Simulation summary

Formula  Case  Theory  Remark  Harm. freq. [cm⁻¹]
low-cristobalite SiO₂(101) (NH₂ coverage: 4.9 nm⁻²)  band of the free N-H stretch of weakly hydrogen-bonded NH2 bonded to Hf and Si (one mode per cell) at the reacting site after the step N-H* + Hf(NEtMe)4 → N-Hf(NEtMe)3* + HNEtMe, computational cell 1.6 nm² in area  rev-vdW-DF2  such values missed their lab check in r2SCAN+rVV10; one of several forms of this termination; the product may have lower forms  3343